[harmonic transition-state theory on RPBE//rev-vdW-DF2] SiHOC(CH3)(CHC(CH3)(O))(ads) → SiOC(CH3)(CHC(CH3)(O))(ads) + H(ads) on Rh(211): log10 of the reverse rate coefficient in s⁻¹ per surface site at 300 °C, for unit coverages of the reacting species = 3.5
[harmonic transition-state theory on r²SCAN+rVV10//rev-vdW-DF2] Langmuir–Hinshelwood step NH* + O* → OH* + N* on Si-terminated tetragonal MoSi2(112) (remark: the same calculation in rev-vdW-DF2 missed its lab check on barriers; the surface itself rearranges): log10 of the reverse rate coefficient in s⁻¹ per surface site at 300 °C, for unit coverages of the reacting species = 6.6
[harmonic transition-state theory on RPBE//rev-vdW-DF2] reaction Ru(cymene)(chd)* → Ru(cyclo[C(CH(CH3)2)CHCHC(CH2)CHCH])(chd)* + H* on Ru(0001), chd: 1,3-cyclohexadiene, cymene: p-cymene: log10 of the reverse rate coefficient in s⁻¹ per surface site at 300 °C, for unit coverages of the reacting species = -5.7, log10 of the probability of reaction per surface impingement from the gas at 300 °C = -16.9
[harmonic transition-state theory on RPBE//rev-vdW-DF2] the reaction SiCl3I* → SiCl2I* + Cl* on Ni/Si-terminated NiSi(111): log10 of the reverse rate coefficient in s⁻¹ per surface site at 300 °C, for unit coverages of the reacting species = -6.2, log10 of the probability of reaction per surface impingement from the gas at 300 °C = -13.8
[harmonic transition-state theory on RPBE//rev-vdW-DF2] surface reaction SiBrI2(ads) → SiI2(ads) + Br(ads) on C49-TiSi2(021) with Si termination (lattice parameters a < c < b) (remark: an adsorbate has partly split; the barrier may be far too high, as the path may not begin at the reactant's lowest pose; an earlier saddle may be higher): log10 of the reverse rate coefficient in s⁻¹ per surface site at 300 °C, for unit coverages of the reacting species = 4.4
[harmonic transition-state theory on r²SCAN+rVV10//rev-vdW-DF2] reaction Al(C2H5)3* + Ti(N(CH3)2)2Cl2* → Al(C2H5)3Cl* + Ti(N(CH3)2)2Cl* on Al-terminated Al3Ti(110) (remark: the same calculation in rev-vdW-DF2 missed its lab check on barriers; the program warned about an electronic state; close to its periodic image, so may depend on the cell's size; a lower path, on which other bonds change too, may exist; a reactant or product has no intact minimum): log10 of the reverse rate coefficient in s⁻¹ per surface site at 300 °C, for unit coverages of the reacting species = 1.9
[harmonic transition-state theory on rev-vdW-DF2] *AlFI → *AlI + *F on the Al/Co-terminated CoAl(110) facet (remark: this method missed its lab check on barriers): log10 of the reverse rate coefficient in s⁻¹ per surface site at 300 °C, for unit coverages of the reacting species = 11.7
[harmonic transition-state theory on RPBE//rev-vdW-DF2] HCOOH* → HCO* + OH* on Cu(111): log10 of the reverse rate coefficient in s⁻¹ per surface site at 300 °C, for unit coverages of the reacting species = 8.3, log10 of the probability of reaction per surface impingement from the gas at 300 °C = -19.7
[harmonic transition-state theory on RPBE//rev-vdW-DF2] Al(CH3)2I* → Al(CH3)I* + CH3* on the Al-terminated γ-TiAl (110) surface (remark: a reactant or product has no intact minimum): log10 of the reverse rate coefficient in s⁻¹ per surface site at 300 °C, for unit coverages of the reacting species = 10.2
[harmonic transition-state theory on RPBE//rev-vdW-DF2] ligand dissociation Al(CH3CH(CH2)CH3)2Cl(ad) → Al(CH3CH(CH2)CH3)Cl(ad) + CH3CH(CH2)CH3(ad) on Al3Ta(110) (Al-terminated): log10 of the reverse rate coefficient in s⁻¹ per surface site at 300 °C, for unit coverages of the reacting species = 9.5, log10 of the probability of reaction per surface impingement from the gas at 300 °C = -5.1
[harmonic transition-state theory on RPBE//rev-vdW-DF2] the reaction cyclo[CH(SiH3)CHCHCHCH]* → cyclo[CH(SiH2)CHCHCHCH]* + H* on Si-terminated CoSi2(111) (remark: DFT didn't follow the whole path): log10 of the reverse rate coefficient in s⁻¹ per surface site at 300 °C, for unit coverages of the reacting species = 1.1, log10 of the probability of reaction per surface impingement from the gas at 300 °C = -15.5
[harmonic transition-state theory on RPBE//rev-vdW-DF2] *AlH(CH3) → *Al(CH3) + *H on the Al/Rh-terminated RhAl(110) facet: log10 of the reverse rate coefficient in s⁻¹ per surface site at 300 °C, for unit coverages of the reacting species = 12.4
[harmonic transition-state theory on optB88-vdW//rev-vdW-DF2] dissociation of adsorbed SiH4 into adsorbed SiH3 and H on Mo(111) (remark: the same calculation in rev-vdW-DF2 missed its lab check on barriers; it probably has a faster way to split; no saddle was found on the path): log10 of the reverse rate coefficient in s⁻¹ per surface site at 300 °C, for unit coverages of the reacting species = -0.1, log10 of the probability of reaction per surface impingement from the gas at 300 °C = 0.0
[harmonic transition-state theory on RPBE//rev-vdW-DF2] reaction Ni(CH2CHCH2)(Cp)* → Ni(Cp)* + CH2CHCH2* on Al/Ni-terminated NiAl(110) (remark: DFT didn't follow the whole path): log10 of the reverse rate coefficient in s⁻¹ per surface site at 300 °C, for unit coverages of the reacting species = -9.1, log10 of the probability of reaction per surface impingement from the gas at 300 °C = -22.1
[harmonic transition-state theory on optB88-vdW//rev-vdW-DF2] reaction IrCl3* + Si* → IrCl2* + SiCl* on the Ir(111) surface (remark: the same calculation in rev-vdW-DF2 missed its lab check on barriers; a bond is so stretched that an adsorbate may be little more than its pieces; the barrier may be too low, as DFT didn't follow the whole path): log10 of the reverse rate coefficient in s⁻¹ per surface site at 300 °C, for unit coverages of the reacting species = 3.6
[harmonic transition-state theory on RPBE//rev-vdW-DF2] the reaction SiI2* → SiI* + I* on Si-terminated tetragonal WSi2(112) (remark: the saddle is mainly another motion than the bond's breaking): log10 of the reverse rate coefficient in s⁻¹ per surface site at 300 °C, for unit coverages of the reacting species = 7.5, log10 of the probability of reaction per surface impingement from the gas at 300 °C = 0.0
[harmonic transition-state theory on r²SCAN+rVV10//rev-vdW-DF2] the reaction CH3CH(CH3)O* + NH3* → CH3CH(CH3)OH* + NH2* on N/Ti-terminated TiN(100) (remark: the same calculation in rev-vdW-DF2 missed its lab check on barriers; the saddle has no imaginary mode on a rigid slab; a lower minimum than the products' lies just after the saddle): log10 of the reverse rate coefficient in s⁻¹ per surface site at 300 °C, for unit coverages of the reacting species = 13.1
[harmonic transition-state theory on rev-vdW-DF2] dissociation of SiI3N(C(CH3)(NCH(CH3)2))(CH(CH3)2)* into iPr-amd* and SiI3* on Si-terminated NiSi2(111), iPr-amd: N,N'-diisopropylacetamidinate (remark: this method missed its lab check on barriers): log10 of the reverse rate coefficient in s⁻¹ per surface site at 300 °C, for unit coverages of the reacting species = -16.5, log10 of the probability of reaction per surface impingement from the gas at 300 °C = -17.6
[harmonic transition-state theory on r²SCAN+rVV10//rev-vdW-DF2] AlH3Cl* + RuCl3* → RuHCl3* + AlH2Cl* on RuAl(100) (Al termination) (remark: the same calculation in rev-vdW-DF2 missed its lab check on barriers; the barrier may be far too high, as the path may not begin at the reactant's lowest pose; no saddle was found on the path): log10 of the reverse rate coefficient in s⁻¹ per surface site at 300 °C, for unit coverages of the reacting species = 2.7
[harmonic transition-state theory on optB88-vdW//rev-vdW-DF2] *MoO2(NH3)Cl2 → *MoO2Cl2 + *NH3 on β-Mo2N(001) (Mo/N-terminated) (remark: the same calculation in rev-vdW-DF2 missed its lab check on barriers; the program warned about an electronic state; a lower minimum than the products' lies just after the saddle): log10 of the reverse rate coefficient in s⁻¹ per surface site at 300 °C, for unit coverages of the reacting species = 4.8
[harmonic transition-state theory on rev-vdW-DF2] reaction Sc(MeCp)3* → Sc(cyclo[C(CH2)CHCHCHCH])(MeCp)2* + H* on Al/Sc-terminated Al3Sc(111) (remark: this method missed its lab check on barriers; a bond is so stretched that an adsorbate may be little more than its pieces): log10 of the reverse rate coefficient in s⁻¹ per surface site at 300 °C, for unit coverages of the reacting species = 1.0
[harmonic transition-state theory on RPBE//rev-vdW-DF2] dissociation of adsorbed SiBr4 into adsorbed SiBr3 and Br on W(110) (remark: it probably has a faster way to split; no saddle, as the path falls straight to the products; a reactant or product has no intact minimum; further bonds break past the saddle): log10 of the reverse rate coefficient in s⁻¹ per surface site at 300 °C, for unit coverages of the reacting species = 6.3
[harmonic transition-state theory on RPBE//rev-vdW-DF2] breakup of surface-bound SiIOC(CH3)(CHC(CH3)(O)) into surface-bound acac and SiI fragments on the IrSi(011) slab terminated by silicon (bulk cell edges b < a < c), acac: acetylacetonate (remark: an adsorbate has partly split; a much lower path may exist): log10 of the reverse rate coefficient in s⁻¹ per surface site at 300 °C, for unit coverages of the reacting species = 13.1
[harmonic transition-state theory on optB88-vdW//rev-vdW-DF2] reaction NbCp(CO)3* → Nb(CO)3* + (Cp)* on Si-terminated NbSi2(10-12) (remark: the same calculation in rev-vdW-DF2 missed its lab check on barriers; the saddle has no imaginary mode on a rigid slab; the surface itself rearranges; the barrier may be too low, as DFT didn't follow the whole path; the barrier may be far too high, as the path may not begin at the reactant's lowest pose; DFT didn't follow the whole path): log10 of the reverse rate coefficient in s⁻¹ per surface site at 300 °C, for unit coverages of the reacting species = 1.9